Simulation summary

At the r²SCAN level, LiLa2CuO2Te2 in P-4m2 shows a shear modulus of 37 GPa and a Young's modulus of 93 GPa. According to r2SCAN+U, monoclinic PbV2O7 in C2 has a shear modulus of 30 GPa and a Young's modulus of 79 GPa. At the r²SCAN level, monoclinic Ca2LaYGa2O8 in P21/m shows a shear modulus of 51 GPa and a Young's modulus of 135 GPa. At the r²SCAN level, TlCaN in P4/nmm shows a shear modulus of 40 GPa and a Young's modulus of 99 GPa. At the r²SCAN level, triclinic CuGe12Si16P3 in P1 shows a shear modulus of 62 GPa and a Young's modulus of 149 GPa. At the r²SCAN level, orthorhombic HfGe in Cmcm shows a shear modulus of 67 GPa and a Young's modulus of 172 GPa. At the r²SCAN level, orthorhombic ScAl2BO6 in Pnma shows a shear modulus of 114 GPa and a Young's modulus of 291 GPa. According to r²SCAN, tetragonal WPt4 in I4/m has a shear modulus of 114 GPa and a Young's modulus of 303 GPa. According to r²SCAN, tetragonal Ac2BiO2 in I4/mmm has a shear modulus of 29 GPa and a Young's modulus of 75 GPa. At the r²SCAN level, MnAl31O47F in P1 shows a shear modulus of 153 GPa and a Young's modulus of 380 GPa. According to r2SCAN+rVV10, HgCd7Te8 in F-43m has a shear modulus of 14 GPa and a Young's modulus of 37 GPa. According to r²SCAN, 4H-BaRuO3 has a shear modulus of 61 GPa and a Young's modulus of 155 GPa. According to r²SCAN, MoSb2S in P-1 has a shear modulus of 30 GPa and a Young's modulus of 74 GPa. At the r²SCAN level, cubic Sr3SbBr3 in I4132 shows a shear modulus of 11 GPa and a Young's modulus of 27 GPa. According to r2SCAN+rVV10, cubic Ba2AgSb in Fm-3m has a shear modulus of 20 GPa and a Young's modulus of 49 GPa. At the r2SCAN+rVV10 level, tetragonal Y5Ru4Te5 in P4/n shows a shear modulus of 40 GPa and a Young's modulus of 106 GPa. At the r2SCAN+rVV10 level, Tl2BaO2 in R-3m shows a shear modulus of 15 GPa and a Young's modulus of 40 GPa. According to r2SCAN+rVV10, rhombohedral ordered AcTe0.5Se0.5 in R-3m has a shear modulus of 27 GPa and a Young's modulus of 71 GPa. According to PBEsol, triclinic Ga5Al3GeO14 in P1 has a shear modulus of 106 GPa and a Young's modulus of 273 GPa. At the r²SCAN level, monoclinic BaNbReO7 in P21 shows a shear modulus of 19 GPa and a Young's modulus of 51 GPa. At the r²SCAN level, tetragonal YPt8Cu4 in I4/mmm shows a shear modulus of 52 GPa and a Young's modulus of 144 GPa. At the r²SCAN level, Ga2TiO5 in Pnma shows a shear modulus of 77 GPa and a Young's modulus of 203 GPa. At the r²SCAN level, orthorhombic V5Re4S in Cmcm shows a shear modulus of 148 GPa and a Young's modulus of 376 GPa. At the r2SCAN+D4 level, tetragonal Hf7Te8 in P4mm shows a shear modulus of 30 GPa and a Young's modulus of 73 GPa.